DFT results

| formula | symmetry | case | method | remark | result |
|---|---|---|---|---|---|
| amorphous InGaZnO4 surface with OH at an areal density of 6.9 nm⁻² | - | O atom (in C4H13HfN2O; bonded to H and Hf; accepting an H bond from O) of the adsorbed product of the step O-Hf(NMe2)3* + H2O → O-Hf(NMe2)2(OH)* + HNMe2 (earlier: Hf(NMe2)4 binds at O-H and loses NMe2 as HNMe2), at a coverage of 0.86/nm² | r2SCAN on r2SCAN+rVV10 geometries | one small patch, and a learned potential made the glass; the surface is metastable, as it has a lower form; the product may have lower forms | Bader charge of O (ground state) -1.32 e; Bader charge of O (with the core hole, counting its charge) -0.81 e; adsorbate's gain of Bader electrons with the core hole (which overstates the charge transfer) 0.18 |
| hydroxylated monoclinic HfO2(001), with 7.6 bridging OH per nm² | - | surface O atom (bonded to H and 2 Hf, and to Hf of the adsorbate; level with the adsorbate-free surface's top heavy atom) beside the adsorbed product of the step O-Hf(C5H5)(NMe2)2* + H2O → O-Hf(C5H5)(NMe2)(OH)* + HNMe2 (earlier: HfCp(NMe2)3 binds at O-H and loses NMe2 as HNMe2), coverage 0.95 per nm² | r2SCAN on r2SCAN+rVV10 geometries | the product may have lower forms | Bader charge of O (ground state) -1.31 e; Bader charge of O (with the core hole, counting its charge) -0.86 e |
| beta-Ga2O3 | C2/m | Mg on Ga's site next to S on O's site, charge +3, on the O site with 3 Ga at 1.84 to 1.94 Å and the Ga site with 6 O at 1.94 to 2.07 Å | r2SCAN meta-GGA | - | Bader charge of O (one atom 1.8 Å from the defect's centre) -1.26 e; Bader charge of O (one atom 2.3 Å from the defect's centre) -1.33 e; Bader charge of O (one atom 2.4 Å from the defect's centre) -1.35 e; Bader charge of O (one atom 2.5 Å from the defect's centre, the lower in value of 2 sorts there) -1.35 e; Bader charge of O (one atom 2.5 Å from the defect's centre, the higher in value of 2 sorts there) -1.26 e; Bader charge of Ga (one atom 2.8 Å from the defect's centre) 1.95 e |
| alpha-beryllia | - | oxygen divacancy, defect charge of -2 | r2SCAN meta-GGA | leaves out electrons in basins with no nucleus | Bader charge of O (mean over 2 atoms 3.0 Å from the defect's centre) -1.74 e; Bader charge of Be (one atom 3.3 Å from the defect's centre) 1.67 e; Bader charge of O (mean over 4 atoms 3.5 Å from the defect's centre) -1.74 e; Bader charge of O (one atom 3.6 Å from the defect's centre) -1.72 e; Bader charge of O (one atom 5.7 Å from the defect's centre) -1.70 e |
| amorphous Ta2O5 surface with OH at an areal density of 4.7 nm⁻² | - | surface O atom (bonded to H and Ta, and to Al of the adsorbate; 1.0 Å below the adsorbate-free surface's top heavy atom) beside the adsorbed product of the step O-AlMe(OiPr)* + H2O → O-Al(OH)(OiPr)* + CH4 (earlier: AlMe2(OiPr) monomer binds at O-H and loses Me as CH4), at a coverage of 0.79/nm² | r2SCAN on r2SCAN+rVV10 geometries | one small patch, and a learned potential made the glass; the surface is metastable, as it has a lower form; the product may have lower forms | Bader charge of O (ground state) -1.44 e; Bader charge of O (with the core hole, counting its charge) -1.01 e |
| α-cristobalite SiO2 (101) with silanol number αOH = 4.9 nm⁻² (single silanols) | - | surface O atom (bonded to Si, and to Hf of the adsorbate; 0.4 Å below the adsorbate-free surface's top heavy atom) beside the adsorbed product of the step O-Hf(NEtMe)3* + HCOOH → O-Hf(NEtMe)2(O2CH)* + HNEtMe (earlier: Hf(NEtMe)4 binds at O-H and loses NEtMe as HNEtMe), at a coverage of 0.61/nm² | r2SCAN on r2SCAN+rVV10 geometries | the product may have lower forms | Bader charge of O (ground state) -1.46 e; Bader charge of O (with the core hole, counting its charge) -0.83 e |
| OH-terminated m-ZrO2(-111) (4.5 bridging OH nm⁻²) | - | surface O atom (bonded to 3 Zr, and to Si of the adsorbate; 1.0 Å below the adsorbate-free surface's top heavy atom) beside intact adsorbed SiH2Cl2, at a coverage of 0.75/nm² | r2SCAN on r2SCAN+rVV10 geometries | at best metastable, as a reacted form is lower; a bond of the surface opens | Bader charge of O (ground state) -1.48 e; Bader charge of O (with the core hole, counting its charge) -0.90 e |
| O-precovered Ru(0001) (0.25 ML, hcp sites, 2×2) | - | O atom (bonded to C, and to Ru of the surface; accepting an H bond from O) of intact adsorbed 2,2,6,6-tetramethyl-3,5-heptanedione (enol), at a coverage of 0.57/nm² | r2SCAN on r2SCAN+rVV10 geometries | - | Bader charge of O (ground state) -1.19 e; Bader charge of O (with the core hole, counting its charge) -0.75 e; adsorbate's gain of Bader electrons with the core hole (which overstates the charge transfer) 0.65 |
| TiN(111), with a full layer of NH in the places of the next N | - | O atom (in H2O, which has no bond to the surface; bonded to 2 H; accepting an H bond from N, donating an H bond to O) of reacted H2O2 (split into O (on Ti) and H2O (with no bond to the surface)), coverage 1.08 per nm² | r2SCAN on r2SCAN+rVV10 geometries | an idealized termination; other products may be lower; a charge-transfer final state, so the main line may lie higher | Bader charge of O (with the core hole, counting its charge) -0.97 e; adsorbate's gain of Bader electrons with the core hole (which overstates the charge transfer) 0.57 |
| AlN(10-10) with one OH on each surface Al atom and one H on each surface N atom | - | surface O atom (bonded to W of the adsorbate; accepting an H bond from O; 1.6 Å above the adsorbate-free surface's top heavy atom) beside reacted WF6 (turned into F6OW (with O from the slab, on Al)), at a coverage of 1.08/nm² | r2SCAN on r2SCAN+rVV10 geometries | the surface is metastable, as it has a lower form; other products may be lower | Bader charge of O (ground state) -0.91 e; Bader charge of O (with the core hole, counting its charge) -0.56 e |
| TaSi2 (tantalum disilicide) | P6222 | oxygen at an interstitial site, another low-energy site, O with 2 Si and 2 Ta neighbors, 1.40 Å from the nearest ideal Si lattice position | r2SCAN meta-GGA | - | Bader charge of O -1.68 e; Bader volume of O 9.3 Å³ |
| cuprite (copper(I) oxide) | - | defect pair of zinc incorporated on the copper sublattice and an oxygen vacancy, charge +1, atom: O with 3 Cu at 1.86 to 1.87 Å and 1 Zn at 1.93 Å, 1.9 Å from the defect | r2SCAN meta-GGA | - | Bader charge of O (ground state) -1.14 e; change in the Bader charge of O (from the perfect crystal) -0.04 e |
| ZrSiO4 (zirconium orthosilicate) | I41/amd | defect pair of fluorine incorporated on the oxygen sublattice and hydrogen at an interstitial site, defect charge of 0 | r2SCAN meta-GGA | - | Bader charge of O (mean over 3 atoms 2.8 Å from the defect's centre) -1.48 e; Bader charge of O (one atom 2.9 Å from the defect's centre) -1.45 e; Bader charge of O (mean over 2 atoms 3.2 Å from the defect's centre) -1.47 e; Bader charge of O (one atom 3.4 Å from the defect's centre) -1.48 e; Bader charge of O (one atom 3.5 Å from the defect's centre) -1.48 e; Bader charge of Zr (one atom 4.1 Å from the defect's centre) 2.74 e |
| hydroxylated h-La2O3(0001) with 10.0 OH nm⁻² | - | surface O atom (bonded to H and 2 La, and to Hf of the adsorbate; 0.1 Å below the adsorbate-free surface's top heavy atom) beside the adsorbed product of the step O-Hf(C5H5)(NMe2)2* + H2O → O-Hf(C5H5)(NMe2)(OH)* + HNMe2 (earlier: HfCp(NMe2)3 binds at O-H and loses NMe2 as HNMe2), at a coverage of 0.83/nm² | r2SCAN on r2SCAN+rVV10 geometries | one of several forms of this termination; the surface is metastable, as it has a lower form; the product may have lower forms | Bader charge of O (ground state) -1.36 e |
| amorphous HfO2 between TiN(111) electrodes with 5.2 more O per nm² | - | O atom (bonded to 4 Hf at 2.12 to 2.25 Å; 4.2 Å into the amorphous HfO2 from the electrode's outer plane) in a stack | r2SCAN meta-GGA | one small model of the interface; the stack has a lower, rebuilt form | Bader charge of O (ground state) -1.40 e |
| bare Al(111) slab | - | O atom (in OH; bonded to H, and to 2 Al of the surface) of the adsorbed product of the step H2O → OH* + H* (H2O dissociates at a bond to H), at a coverage of 0.91/nm² | r2SCAN on r2SCAN+rVV10 geometries | the product may have lower forms | Bader charge of O (ground state) -1.64 e; Bader charge of O (with the core hole, counting its charge) -1.04 e; adsorbate's gain of Bader electrons with the core hole (which overstates the charge transfer) 0.33 |
| bare anatase TiO2(101) | - | O atom (in C9H21O3Ti; bonded to C and Ti, and to Ti of the surface; one of 2 alike) of the adsorbed product of the step Ti(OiPr)4 → Ti(OiPr)3* + OiPr*, coverage 0.86 per nm² | r2SCAN on r2SCAN+rVV10 geometries | the product may have lower forms | Bader charge of O (ground state) -1.17 e; Bader charge of O (with the core hole, counting its charge) -0.72 e; adsorbate's gain of Bader electrons with the core hole (which overstates the charge transfer) 0.24; range of the initial-state O 1s shifts over the like atoms (highest less lowest) 0.05 eV |
| tetragonal STO | - | gold incorporated on the titanium sublattice, defect charge of -3 | r2SCAN meta-GGA | - | Bader charge of O (mean over 2 atoms 2.0 Å from the defect's centre) -1.15 e; Bader charge of O (mean over 2 atoms 2.4 Å from the defect's centre) -1.20 e; Bader charge of Sr (mean over 2 atoms 2.9 Å from the defect's centre) 1.57 e; Bader charge of O (mean over 2 atoms 2.9 Å from the defect's centre) -1.18 e; Bader charge of Ti (mean over 2 atoms 3.3 Å from the defect's centre) 2.27 e; Bader charge of O (mean over 2 atoms 3.4 Å from the defect's centre) -1.31 e |
| α-aluminum oxide | R-3c | defect pair of lanthanum incorporated on the aluminum sublattice and an aluminum vacancy, defect charge of -3 | r2SCAN meta-GGA | - | Bader charge of O (one atom 2.8 Å from the defect's centre) -1.67 e; Bader charge of O (one atom 2.9 Å from the defect's centre) -1.52 e; Bader charge of O (one atom 3.1 Å from the defect's centre) -1.64 e; Bader charge of O (one atom 3.5 Å from the defect's centre) -1.64 e; Bader charge of O (one atom 4.0 Å from the defect's centre) -1.60 e; Bader charge of O (one atom 4.2 Å from the defect's centre) -1.64 e |
| bare Cu(100) | - | O atom (bonded to 2 H, and to Cu of the surface) of intact adsorbed H2O, coverage 0.99 per nm² | r2SCAN on r2SCAN+rVV10 geometries | - | Bader charge of O (ground state) -1.26 e; Bader charge of O (with the core hole, counting its charge) -1.27 e; adsorbate's gain of Bader electrons with the core hole (which overstates the charge transfer) 0.57 |
| beta-Si3N4 (10-10) (clean surface) | - | O atom (bonded to 2 O) of intact adsorbed O3, at a coverage of 0.76/nm² | r2SCAN on r2SCAN+rVV10 geometries | a bond of the surface opens; less sure, as electrons probably drifted into a level that the hole pulls down | Bader charge of O (with the core hole, counting its charge) -0.01 e; adsorbate's gain of Bader electrons with the core hole (which overstates the charge transfer) 0.46 |
| cubic yttria | Ia-3 | defect pair of germanium incorporated on the yttrium sublattice and an oxygen vacancy, net charge +1, at the Y lattice position having 6 O atoms 2.25 to 2.33 Å away | r2SCAN meta-GGA | - | Bader charge of O (mean over 2 atoms 3.4 Å from the defect's centre) -1.48 e; Bader charge of O (one atom 3.8 Å from the defect's centre) -1.47 e; Bader charge of Y (one atom 3.9 Å from the defect's centre) 2.20 e; Bader charge of O (one atom 4.5 Å from the defect's centre) -1.48 e; Bader charge of O (one atom 4.6 Å from the defect's centre) -1.47 e; Bader charge of O (one atom 5.2 Å from the defect's centre) -1.45 e |
| o-phase Hf0.5Zr0.5O2 MIM stack (TiN(111) electrodes, O excess of 5.6 atoms nm⁻²) | - | O atom (bonded to 2 Hf at 2.11 to 2.33 Å, 1 Zr at 2.21 Å and 1 La at 2.36 Å; bonded to the added La; 4.1 Å into the orthorhombic Hf0.5Zr0.5O2 from the electrode's outer plane that the polarization points away from) at La on Zr's site (2.9 Å into the orthorhombic Hf0.5Zr0.5O2 from the electrode's outer plane that the polarization points away from) in a stack | r2SCAN meta-GGA | one small model of the interface; the oxide has a head-to-head domain wall | Bader charge of O (ground state) -1.37 e; gain of electrons on the atom with a core hole (in the bands within about 1 eV of the Fermi level) 0.00 |
| fluorinated (111)-oriented bixbyite In2O3 surface with 3.4 μ-F per nm² | - | surface O atom (bonded to Mo of the adsorbate; 3.0 Å above the adsorbate-free surface's top heavy atom) beside reacted MoF6 (split into F5MoO (with O from the slab, on In) and F (on In)), at a coverage of 0.56/nm² | r2SCAN on r2SCAN+rVV10 geometries | other products may be lower; less sure, as electrons probably drifted into a level that the hole pulls down | Bader charge of O (with the core hole, counting its charge) -0.46 e |